Calculated properties

r²SCAN run on Eu₃UO₇ [P1̄] finished: nearest neighbours (U–O) = 1.98 Å, nearest neighbours (Eu–O) = 2.24 Å
r²SCAN run on MgPdCuGa [F4̄3m] finished: nearest neighbours (Mg–Cu) = 2.66 Å, nearest neighbours (Mg–Pd) = 2.66 Å, nearest neighbours (Pd–Ga) = 2.66 Å
r²SCAN run on FeCo₈Ir₂ [C2/m] finished: nearest neighbours (Co–Co) = 2.43 Å, nearest neighbours (Co–Ir) = 2.51 Å, nearest neighbours (Fe–Co) = 2.51 Å
r²SCAN run on CaW₂Al₄ [I4/mmm] finished: nearest neighbours (Al–Al) = 2.64 Å, nearest neighbours (W–W) = 2.66 Å, nearest neighbours (Ca–Al) = 2.90 Å
r²SCAN run on YPt₂Zn [R3̄m] finished: nearest neighbours (Pt–Zn) = 2.60 Å, nearest neighbours (Y–Pt) = 2.94 Å
r²SCAN run on RuPtGa₂ [P4/mmm] finished: nearest neighbours (Pt–Ga) = 2.63 Å, nearest neighbours (Ru–Ga) = 2.63 Å
r²SCAN run on Ni₅RhCu₂ [Immm] finished: nearest neighbours (Cu–Cu) = 2.51 Å, nearest neighbours (Ni–Ni) = 2.51 Å, nearest neighbours (Ni–Rh) = 2.51 Å
r²SCAN run on La₄SnSi [P2₁/m] finished: nearest neighbours (La–Si) = 3.00 Å, nearest neighbours (La–Sn) = 3.32 Å
r²SCAN run on HfCuGa [P6̄m2] finished: nearest neighbours (Cu–Ga) = 2.43 Å, nearest neighbours (Hf–Cu) = 2.74 Å, nearest neighbours (Hf–Ga) = 2.81 Å
r²SCAN run on SrMg₅Si₂ [Immm] finished: nearest neighbours (Mg–Si) = 2.72 Å, nearest neighbours (Sr–Si) = 3.37 Å
r²SCAN run on Ti₂CoNiPt₂Zn₂ [P4̄m2] finished: nearest neighbours (Co–Zn) = 2.61 Å, nearest neighbours (Pt–Zn) = 2.61 Å, nearest neighbours (Ti–Ni) = 2.61 Å, nearest neighbours (Ti–Pt) = 2.61 Å
r²SCAN run on RbHPO₃F [P2₁/c] finished: nearest neighbours (H–O) = 1.02 Å, nearest neighbours (P–O) = 1.48 Å, nearest neighbours (P–F) = 1.59 Å, nearest neighbours (Rb–O) = 2.86 Å
r²SCAN run on ZrIr2In7 [I4/mmm] finished: nearest neighbours (Ir–In) = 2.67 Å, nearest neighbours (In–In) = 3.14 Å, nearest neighbours (Zr–In) = 3.17 Å
r²SCAN run on La₂NiRh [Fm3̄m] finished: nearest neighbours (La–Ni) = 3.08 Å, nearest neighbours (La–Rh) = 3.08 Å
r²SCAN+rVV10 run on vanadium monoantimonide [Pmma] finished: nearest neighbours (V–V) = 2.60 Å, nearest neighbours (V–Sb) = 2.62 Å
r²SCAN run on Gd3NiSi2 [Pnma] finished: nearest neighbours (Ni–Si) = 2.43 Å, nearest neighbours (Gd–Ni) = 2.84 Å
r²SCAN+U run on Rb₂NaPuCl₆ [P2₁/c] finished: nearest neighbours (Pu–Cl) = 2.71 Å, nearest neighbours (Na–Cl) = 2.77 Å, nearest neighbours (Rb–Cl) = 3.32 Å
r²SCAN+rVV10 run on Rb₃Bi₅Cu₂S₁₀ [Pnnm] finished: nearest neighbours (Cu–S) = 2.32 Å, nearest neighbours (Bi–S) = 2.67 Å, nearest neighbours (Rb–S) = 3.23 Å
r²SCAN+rVV10 run on SrAsS₃ [P2₁/c] finished: nearest neighbours (As–S) = 2.14 Å, nearest neighbours (Sr–S) = 3.05 Å
r²SCAN run on Y₇CuS₅ [Cmcm] finished: nearest neighbours (Y–S) = 2.70 Å, nearest neighbours (Y–Cu) = 2.89 Å
r²SCAN run on AgAlGeO₄ [I4̄] finished: nearest neighbours (Ge–O) = 1.75 Å, nearest neighbours (Al–O) = 1.76 Å, nearest neighbours (Ag–O) = 2.40 Å
r²SCAN run on MnPd₂Cu₃ [Fddd] finished: nearest neighbours (Cu–Cu) = 2.52 Å, nearest neighbours (Mn–Pd) = 2.62 Å, nearest neighbours (Pd–Cu) = 2.62 Å
r²SCAN+U run on CsBa₂PuO₅ [Immm] finished: nearest neighbours (Pu–O) = 2.13 Å, nearest neighbours (Ba–O) = 2.61 Å, nearest neighbours (Cs–O) = 3.34 Å
r²SCAN+U+rVV10 run on C₁₂H₂₄Ca₂CoN₆O₂₄ [P1̄] finished: nearest neighbours (O–H) = 0.97 Å, nearest neighbours (C–H) = 1.08 Å, nearest neighbours (O–N) = 1.23 Å, nearest neighbours (C–O) = 1.26 Å, nearest neighbours (C–N) = 1.33 Å, nearest neighbours (Co–N) = 2.08 Å
r²SCAN run on NaBi₃O₄At₂ [Amm2] finished: nearest neighbours (Bi–O) = 2.24 Å, nearest neighbours (Na–O) = 2.39 Å, nearest neighbours (Bi–At) = 3.63 Å, nearest neighbours (Na–At) = 3.63 Å
r²SCAN run on Ca2Ag [C2/m] finished: nearest neighbours (Ag–Ag) = 2.86 Å, nearest neighbours (Ca–Ag) = 3.08 Å
r²SCAN+rVV10 run on K₂Nd₂PaSe₆ [C2/m] finished: nearest neighbours (Pa–Se) = 2.87 Å, nearest neighbours (Nd–Se) = 2.96 Å, nearest neighbours (K–Se) = 3.30 Å
r²SCAN run on MoPd₆Zn [P4/mmm] finished: nearest neighbours (Mo–Pd) = 2.72 Å, nearest neighbours (Pd–Pd) = 2.72 Å, nearest neighbours (Pd–Zn) = 2.75 Å
r²SCAN+U run on Li4Fe3Cr3Nb2O16 [Cm] finished: nearest neighbours (Li–O) = 1.78 Å, nearest neighbours (Nb–O) = 1.93 Å, nearest neighbours (Cr–O) = 1.94 Å, nearest neighbours (Fe–O) = 1.94 Å
r²SCAN+U run on Sr₂NiCoO₆ [I4/mmm] finished: nearest neighbours (Co–O) = 1.81 Å, nearest neighbours (Ni–O) = 1.92 Å, nearest neighbours (Sr–O) = 2.69 Å
r²SCAN run on NaIn₂GaF₆ [Fm3̄m] finished: nearest neighbours (Ga–F) = 1.90 Å, nearest neighbours (Na–F) = 2.29 Å, nearest neighbours (In–F) = 2.97 Å
r²SCAN run on Y₂AgZn₄Al₃ [P4̄m2] finished: nearest neighbours (Zn–Al) = 2.41 Å, nearest neighbours (Ag–Zn) = 2.57 Å, nearest neighbours (Y–Al) = 3.17 Å